Calculated properties

formula; symmetry; functional; remark; result
orthorhombic ordered Ta0.5Nb0.5W3S6Se2; Imm2; r2SCAN+D3(BJ); -; "density 7.607 g/cm³; mean distance to the nearest neighbour 2.451 Å; lattice constant a 3.231 Å; lattice constant b 50.13 Å; lattice constant c 5.599 Å; mean distance from Nb to its 6 nearest neighbours 2.556 Å"
orthorhombic Zr6BiSb2O6; Fmmm; DFT-r2SCAN; -; "density 7.595 g/cm³; mean distance to the nearest neighbour 2.375 Å; lattice constant a 5.283 Å; lattice constant b 11.45 Å; lattice constant c 15.85 Å; mean distance from Bi to its 22 nearest neighbours 3.435 Å"
monoclinic Nb2MoS5Se; Cm; r2SCAN+D3(BJ); -; "density 5.010 g/cm³; mean distance to the nearest neighbour 2.439 Å; lattice constant a 5.733 Å; lattice constant b 9.901 Å; lattice constant c 6.374 Å; β of the conventional cell 107.3 °"
CoNiSnSb; Pmma; DFT-r2SCAN; -; "density 8.843 g/cm³; mean distance to the nearest neighbour 2.554 Å; lattice constant a 5.133 Å; lattice constant b 3.884 Å; lattice constant c 6.745 Å; mean distance from Sn to its 6 nearest neighbours 2.586 Å"
tetragonal Sr3Mg3CdLa; I4mm; DFT-r2SCAN; -; "density 3.534 g/cm³; mean distance to the nearest neighbour 3.508 Å; lattice constant a 5.796 Å; lattice constant c 32.84 Å; mean distance from Mg to its 8 nearest neighbours 3.562 Å; mean distance from Cd to its 8 nearest neighbours 3.528 Å"
La8Pd2Se2S3O; C2/m; DFT-PBEsol; -; "density 6.675 g/cm³; mean distance to the nearest neighbour 2.833 Å; lattice constant a 14.35 Å; lattice constant b 8.107 Å; lattice constant c 8.315 Å; β of the conventional cell 124.9 °"
triclinic ordered Rb4Si0.5Ge0.5O4; P1; DFT-r2SCAN; -; "density 4.078 g/cm³; mean distance to the nearest neighbour 2.174 Å; lattice constant a 6.816 Å; lattice constant b 6.931 Å; lattice constant c 9.333 Å; mean distance from Si to its 4 nearest neighbours 1.661 Å"
monoclinic Y4ScSiTe5; C2/m; DFT-r2SCAN; -; "density 5.334 g/cm³; mean distance to the nearest neighbour 2.922 Å; lattice constant a 13.48 Å; lattice constant b 6.078 Å; lattice constant c 8.562 Å; β of the conventional cell 108.8 °"
Fe3Ni3Pt8In2; Fmm2; DFT-r2SCAN; -; "density 15.29 g/cm³; mean distance to the nearest neighbour 2.650 Å; lattice constant a 7.530 Å; lattice constant b 7.852 Å; lattice constant c 15.68 Å; mean distance from Fe to its 12 nearest neighbours 2.706 Å"
orthorhombic ordered Zr0.75Ti0.25FeH; Fmm2; DFT-r2SCAN; doubtful: the cells may be in different spin or electronic states, so their differences needn't come from the stated change; density 6.733 g/cm³
monoclinic Au4Ag2CdSn2; Cm; DFT-r2SCAN; -; "density 12.56 g/cm³; mean distance to the nearest neighbour 2.797 Å; lattice constant a 9.273 Å; lattice constant b 3.422 Å; lattice constant c 11.49 Å; β of the conventional cell 101.1 °"
monoclinic ordered AgTaSe2.5S0.5; Cm; DFT-r2SCAN; -; "density 7.946 g/cm³; mean distance to the nearest neighbour 2.584 Å; lattice constant a 14.72 Å; lattice constant b 3.516 Å; lattice constant c 8.110 Å; β of the conventional cell 90.35 °"
Li4Ba2Cd4Si3Ge; Cm; DFT-PBEsol; -; "density 4.990 g/cm³; mean distance to the nearest neighbour 2.766 Å; lattice constant a 17.46 Å; lattice constant b 4.492 Å; lattice constant c 7.802 Å; β of the conventional cell 98.71 °"
Sr2YTaO6; I4/m; DFT-HSE06; -; "density 6.373 g/cm³; mean distance to the nearest neighbour 2.135 Å; lattice constant a 5.797 Å; lattice constant c 8.391 Å; mean distance from Sr to its 12 nearest neighbours 2.938 Å"
monoclinic MnNiSe3S; Cm; rev-vdW-DF2; -; "density 5.832 g/cm³; mean distance to the nearest neighbour 2.350 Å; lattice constant a 11.92 Å; lattice constant b 3.483 Å; lattice constant c 6.084 Å; β of the conventional cell 120.4 °"
orthorhombic ordered Zr2ZnIn0.75Ga0.25; Immm; DFT-PBEsol; -; "density 7.611 g/cm³; mean distance to the nearest neighbour 2.935 Å; lattice constant a 6.071 Å; lattice constant b 8.203 Å; lattice constant c 12.32 Å; mean distance from In to its 12 nearest neighbours 3.019 Å"
NbCr2Mn3Ru6; C2/m; DFT-PBEsol; -; "density 10.06 g/cm³; mean distance to the nearest neighbour 2.551 Å; lattice constant a 8.468 Å; lattice constant b 5.963 Å; lattice constant c 6.671 Å; β of the conventional cell 108.4 °"
rhombohedral Hf4Te3SH4Br4; R3m; HSE06+D3; -; "density 7.463 g/cm³; mean distance to the nearest neighbour 2.412 Å; lattice constant a 7.178 Å; lattice constant c 21.73 Å; mean distance from S to its 6 nearest neighbours 2.583 Å; mean distance from Te to its 6 nearest neighbours 2.857 Å"
orthorhombic NbVO4; Cmcm; DFT-r2SCAN; -; "density 4.453 g/cm³; mean distance to the nearest neighbour 1.866 Å; lattice constant a 5.739 Å; lattice constant b 8.693 Å; lattice constant c 6.215 Å; mean distance from V to its 4 nearest neighbours 1.999 Å"
TaTi3P4; C2; DFT-r2SCAN; -; "density 5.968 g/cm³; mean distance to the nearest neighbour 2.496 Å; lattice constant a 4.677 Å; lattice constant b 11.41 Å; lattice constant c 4.676 Å; β of the conventional cell 90.29 °"
triclinic Ti4Ru2Ir; P-1; DFT-r2SCAN; -; "density 9.449 g/cm³; mean distance to the nearest neighbour 2.651 Å; lattice constant a 5.335 Å; lattice constant b 6.906 Å; lattice constant c 6.908 Å; mean distance from Ir to its 8 nearest neighbours 2.682 Å"
Be2ZnHgS4; Pm; DFT-PBEsol; -; "density 4.831 g/cm³; mean distance to the nearest neighbour 2.169 Å; lattice constant a 5.230 Å; lattice constant b 3.638 Å; lattice constant c 7.446 Å; β of the conventional cell 90.08 °"
hexagonal TiSiO4; P6_3mc; DFT-HSE06; -; "density 1.907 g/cm³; mean distance to the nearest neighbour 1.646 Å; lattice constant a 5.567 Å; lattice constant c 9.080 Å; mean distance from Si to its 4 nearest neighbours 1.617 Å; mean distance from Ti to its 4 nearest neighbours 1.791 Å"
monoclinic Nb3Co2Rh; Cm; DFT-r2SCAN; -; "density 9.512 g/cm³; mean distance to the nearest neighbour 2.620 Å; lattice constant a 9.462 Å; lattice constant b 5.549 Å; lattice constant c 7.246 Å; β of the conventional cell 113.5 °"
rhombohedral ordered Cd0.25Zn0.75Se0.75Te0.25; R3m; DFT-PBEsol; -; "density 5.554 g/cm³; mean distance to the nearest neighbour 2.503 Å; lattice constant a 8.299 Å; lattice constant c 10.12 Å; mean distance from Zn to its 4 nearest neighbours 2.503 Å"
monoclinic RbMn3Cr2S8; C2/m; DFT-PBEsol; -; "density 4.323 g/cm³; mean distance to the nearest neighbour 2.368 Å; lattice constant a 17.44 Å; lattice constant b 3.355 Å; lattice constant c 8.298 Å; β of the conventional cell 104.9 °"
monoclinic Zr2AlN; C2/m; DFT-r2SCAN; -; "density 5.650 g/cm³; mean distance to the nearest neighbour 2.447 Å; mean distance from Al to its 12 nearest neighbours 3.113 Å"
orthorhombic SrCaCdP2; Cmc2_1; DFT-r2SCAN; -; "density 3.999 g/cm³; mean distance to the nearest neighbour 2.761 Å; lattice constant a 4.276 Å; lattice constant b 16.78 Å; lattice constant c 6.990 Å; mean distance from Cd to its 4 nearest neighbours 2.660 Å"
orthorhombic Zr5GaCdIn; Ima2; DFT-r2SCAN; -; "density 7.245 g/cm³; mean distance to the nearest neighbour 2.862 Å; lattice constant a 5.446 Å; lattice constant b 11.25 Å; lattice constant c 11.27 Å; mean distance from Cd to its 10 nearest neighbours 3.076 Å"
LaRh4Hg; F-43m; DFT-r2SCAN; doubtful; density 11.62 g/cm³
orthorhombic Mn2FeNiGe2; Amm2; DFT-PBEsol; -; "density 8.667 g/cm³; mean distance to the nearest neighbour 2.371 Å; mean distance from Fe to its 11 nearest neighbours 2.528 Å; mean distance from Ni to its 11 nearest neighbours 2.543 Å"
La4NP2Sb; Cmcm; DFT-PBEsol; -; "density 5.671 g/cm³; mean distance to the nearest neighbour 2.679 Å; lattice constant a 4.212 Å; lattice constant b 14.38 Å; lattice constant c 14.57 Å; mean distance from Sb to its 6 nearest neighbours 3.382 Å"